Calculated properties

scalar-relativistic CCSD(T) predicts that the Br–Pt pair (neutral atoms, isolated) (lowest state found, impact parameter b = 0, vs. Ecm) (remark: not checked against measurements) has a minimum approach distance at an energy of 300 eV of 0.936 Å, a minimum approach distance at an energy of 1000 eV of 0.693 Å and a minimum approach distance at an energy of 3000 eV of 0.510 Å. scalar-relativistic CCSD(T) gives the P–Rb pair (neutral atoms, isolated) (lowest state found, impact parameter b = 0, vs. Ecm) (remark: not checked against measurements) a minimum approach distance at an energy of 1000 eV of 0.521 Å and a minimum approach distance at an energy of 3000 eV of 0.343 Å. scalar-relativistic ωB97M-V predicts that the Na–Ca pair (neutral atoms, isolated) (lowest state found, impact parameter b = 0, vs. Ecm) (remark: not checked against measurements) has a minimum approach distance at an energy of 1000 eV of 0.4063 Å and a minimum approach distance at an energy of 3000 eV of 0.2468 Å. scalar-relativistic r2SCAN gives the Ar–Sc pair (neutral atoms, isolated) (lowest state found, impact parameter b = 0, vs. Ecm) (remark: not checked against measurements) a minimum approach distance at an energy of 1000 eV of 0.4709 Å and a minimum approach distance at an energy of 3000 eV of 0.3068 Å. scalar-relativistic Hartree-Fock gives the N–Mo pair (neutral atoms, isolated) (lowest state found, impact parameter b = 0, vs. Ecm) (remark: not checked against measurements) a minimum approach distance at an energy of 1000 eV of 0.4203 Å and a minimum approach distance at an energy of 3000 eV of 0.2724 Å. scalar-relativistic Hartree-Fock gives an isolated pair of neutral Zn and Cs atoms (lowest electronic state found, head-on collision, by centre-of-mass energy) (remark: not checked against measurements) a minimum approach distance at an energy of 1000 eV of 0.652 Å and a minimum approach distance at an energy of 3000 eV of 0.463 Å. scalar-relativistic PBE0 predicts that the Ru–Rh pair (neutral atoms, isolated) (lowest state found, impact parameter b = 0, vs. Ecm) (remark: not checked against measurements) has a minimum approach distance at an energy of 1 eV of 1.765 Å, a minimum approach distance at an energy of 3 eV of 1.682 Å, a minimum approach distance at an energy of 10 eV of 1.530 Å, a minimum approach distance at an energy of 30 eV of 1.346 Å, a minimum approach distance at an energy of 100 eV of 1.122 Å and a minimum approach distance at an energy of 300 eV of 0.910 Å. scalar-relativistic Hartree-Fock gives an isolated pair of neutral P and Sn atoms (lowest electronic state found, head-on collision, by centre-of-mass energy) (remark: not checked against measurements) a minimum approach distance at an energy of 1000 eV of 0.562 Å and a minimum approach distance at an energy of 3000 eV of 0.3797 Å. scalar-relativistic MP2 predicts that an isolated pair of neutral Na and Cs atoms (lowest electronic state found, head-on collision, by centre-of-mass energy) (remark: not checked against measurements; the basis may hold a barely bound electron too tightly) has a minimum approach distance at an energy of 3000 eV of 0.3512 Å. scalar-relativistic PBE0 predicts that the F–Tl pair (neutral atoms, isolated) (lowest state found, impact parameter b = 0, vs. Ecm) (remark: not checked against measurements; lacks spin-orbit coupling, which matters here) has a minimum approach distance at an energy of 1 eV of 1.544 Å, a minimum approach distance at an energy of 3 eV of 1.495 Å, a minimum approach distance at an energy of 10 eV of 1.378 Å, a minimum approach distance at an energy of 30 eV of 1.209 Å and a minimum approach distance at an energy of 100 eV of 0.967 Å. scalar-relativistic LDA gives the B–Ta pair (neutral atoms, isolated) (lowest state found, impact parameter b = 0, vs. Ecm) (remark: not checked against measurements; lacks spin-orbit coupling, which matters here) a minimum approach distance at an energy of 1 eV of 1.404 Å, a minimum approach distance at an energy of 3 eV of 1.346 Å, a minimum approach distance at an energy of 10 eV of 1.221 Å, a minimum approach distance at an energy of 30 eV of 1.036 Å, a minimum approach distance at an energy of 100 eV of 0.812 Å and a minimum approach distance at an energy of 300 eV of 0.609 Å. scalar-relativistic Hartree-Fock gives the Al–Rb pair (neutral atoms, isolated) (lowest state found, impact parameter b = 0, vs. Ecm) (remark: not checked against measurements) a minimum approach distance at an energy of 1 eV of 2.531 Å, a minimum approach distance at an energy of 3 eV of 2.154 Å, a minimum approach distance at an energy of 10 eV of 1.716 Å, a minimum approach distance at an energy of 30 eV of 1.371 Å, a minimum approach distance at an energy of 100 eV of 1.021 Å and a minimum approach distance at an energy of 300 eV of 0.731 Å. scalar-relativistic ωB97M-V predicts that the S–Rb pair (neutral atoms, isolated) (lowest state found, impact parameter b = 0, vs. Ecm) (remark: not checked against measurements) has a minimum approach distance at an energy of 1000 eV of 0.527 Å and a minimum approach distance at an energy of 3000 eV of 0.3506 Å. scalar-relativistic LDA gives the Cl–Ir pair (neutral atoms, isolated) (lowest state found, impact parameter b = 0, vs. Ecm) (remark: not checked against measurements; lacks spin-orbit coupling, which matters here) a minimum approach distance at an energy of 1 eV of 1.606 Å, a minimum approach distance at an energy of 3 eV of 1.557 Å, a minimum approach distance at an energy of 10 eV of 1.444 Å, a minimum approach distance at an energy of 30 eV of 1.276 Å and a minimum approach distance at an energy of 100 eV of 1.047 Å. scalar-relativistic CCSD(T) predicts that the Ti–Se pair (neutral atoms, isolated) (lowest state found, impact parameter b = 0, vs. Ecm) (remark: not checked against measurements) has a minimum approach distance at an energy of 1 eV of 1.717 Å, a minimum approach distance at an energy of 3 eV of 1.653 Å, a minimum approach distance at an energy of 10 eV of 1.508 Å, a minimum approach distance at an energy of 30 eV of 1.304 Å, a minimum approach distance at an energy of 300 eV of 0.783 Å and a minimum approach distance at an energy of 1000 eV of 0.540 Å. scalar-relativistic CCSD(T) predicts that the Ar–Rh pair (neutral atoms, isolated) (lowest state found, impact parameter b = 0, vs. Ecm) (remark: not checked against measurements) has a minimum approach distance at an energy of 1000 eV of 0.567 Å and a minimum approach distance at an energy of 3000 eV of 0.3876 Å. scalar-relativistic Hartree-Fock predicts that the Cd–Au pair (neutral atoms, isolated) (lowest state found, impact parameter b = 0, vs. Ecm) (remark: not checked against measurements) has a minimum approach distance at an energy of 1 eV of 2.214 Å, a minimum approach distance at an energy of 3 eV of 2.049 Å, a minimum approach distance at an energy of 10 eV of 1.809 Å, a minimum approach distance at an energy of 30 eV of 1.563 Å, a minimum approach distance at an energy of 100 eV of 1.273 Å and a minimum approach distance at an energy of 300 eV of 1.009 Å. scalar-relativistic ωB97M-V predicts that the Zr–Tl pair (neutral atoms, isolated) (lowest state found, impact parameter b = 0, vs. Ecm) (remark: not checked against measurements; lacks spin-orbit coupling, which matters here) has a minimum approach distance at an energy of 1 eV of 2.274 Å, a minimum approach distance at an energy of 3 eV of 2.106 Å, a minimum approach distance at an energy of 10 eV of 1.841 Å, a minimum approach distance at an energy of 30 eV of 1.561 Å and a minimum approach distance at an energy of 100 eV of 1.245 Å. scalar-relativistic ωB97M-V predicts that the Sc–Co pair (neutral atoms, isolated) (lowest state found, impact parameter b = 0, vs. Ecm) (remark: not checked against measurements) has a minimum approach distance at an energy of 1 eV of 1.507 Å, a minimum approach distance at an energy of 3 eV of 1.418 Å, a minimum approach distance at an energy of 10 eV of 1.274 Å, a minimum approach distance at an energy of 30 eV of 1.105 Å, a minimum approach distance at an energy of 100 eV of 0.886 Å and a minimum approach distance at an energy of 300 eV of 0.691 Å. scalar-relativistic r2SCAN gives an isolated pair of neutral Br and Bi atoms (lowest electronic state found, head-on collision, by centre-of-mass energy) (remark: not checked against measurements; lacks spin-orbit coupling, which matters here) a minimum approach distance at an energy of 1 eV of 2.024 Å, a minimum approach distance at an energy of 3 eV of 1.938 Å, a minimum approach distance at an energy of 10 eV of 1.761 Å, a minimum approach distance at an energy of 30 eV of 1.528 Å and a minimum approach distance at an energy of 100 eV of 1.231 Å. scalar-relativistic MP2 predicts that the Na–Sb pair (neutral atoms, isolated) (lowest state found, impact parameter b = 0, vs. Ecm) (remark: not checked against measurements) has a minimum approach distance at an energy of 1000 eV of 0.513 Å and a minimum approach distance at an energy of 3000 eV of 0.3435 Å. scalar-relativistic LDA gives an isolated pair of neutral Be and P atoms (lowest electronic state found, head-on collision, by centre-of-mass energy) (remark: not checked against measurements) a minimum approach distance at an energy of 1 eV of 1.453 Å, a minimum approach distance at an energy of 3 eV of 1.364 Å, a minimum approach distance at an energy of 10 eV of 1.167 Å, a minimum approach distance at an energy of 30 eV of 0.907 Å, a minimum approach distance at an energy of 100 eV of 0.622 Å and a minimum approach distance at an energy of 300 eV of 0.4274 Å. scalar-relativistic PBE0 gives the H–Hg pair (neutral atoms, isolated) (lowest state found, impact parameter b = 0, vs. Ecm) (remark: not checked against measurements) a minimum approach distance at an energy of 1000 eV of 0.2278 Å and a minimum approach distance at an energy of 3000 eV of 0.1327 Å. scalar-relativistic LDA gives the Li–Tl pair (neutral atoms, isolated) (lowest state found, impact parameter b = 0, vs. Ecm) (remark: not checked against measurements; lacks spin-orbit coupling, which matters here) a minimum approach distance at an energy of 1 eV of 1.844 Å, a minimum approach distance at an energy of 3 eV of 1.628 Å, a minimum approach distance at an energy of 10 eV of 1.337 Å, a minimum approach distance at an energy of 30 eV of 1.063 Å and a minimum approach distance at an energy of 100 eV of 0.785 Å.